DFT results

Task: estimate the HSE06 result for Tl₂GeIBrCl₂ (I4mm).
Answer: calculated smallest valence-to-conduction band separation at the same k-point 1.94 eV, calculated energy gap including spin-orbit interaction 1.88 eV and calculated lowest direct bandgap including spin-orbit interaction 1.88 eV

Q: What does HSE06 give for Na₃ErBi₂Se₆ (C2/m) (remark: 4f levels left out)?
A: The calculated smallest valence-to-conduction band separation at the same k-point is 2.63 eV.

Q: What does r2SCAN give for TlHgRhF₆ (P312)?
A: The calculated smallest valence-to-conduction band separation at the same k-point is 2.18 eV and the calculated energy gap including spin-orbit interaction is 1.84 eV.

Q: What does HSE06 give for Y₂SiBr₂ (P3̄m1)?
A: The calculated smallest valence-to-conduction band separation at the same k-point is 0.83 eV and the calculated energy gap including spin-orbit interaction is 0.33 eV.

Task: estimate the GW (G₀W₀@r2SCAN) result for pyrochlore Bi₂Sn₂O₇.
Answer: calculated smallest valence-to-conduction band separation at the same k-point 4.43 eV, QP renormalization factor Z_VBM 0.77, Z_CBM 0.83, calculated energy gap including spin-orbit interaction 3.60 eV and calculated lowest direct bandgap including spin-orbit interaction 3.92 eV
Experiment gives Bi2Sn2O7 (phase not stated) an optical gap of 2.75 eV (Tauc plot, hydrothermal powder, UV-vis diffuse reflectance).

Q: What does HSE06 give for InNbF5 (Imma)?
A: The calculated smallest valence-to-conduction band separation at the same k-point is 2.39 eV.

Q: What does HSE06 give for NaBiPaS4 (Imma)?
A: The calculated smallest valence-to-conduction band separation at the same k-point is 2.19 eV.

Task: estimate the HSE06 result for K₂CrWN₄ (P1).
Answer: calculated smallest valence-to-conduction band separation at the same k-point 1.88 eV and calculated energy gap including spin-orbit interaction 1.55 eV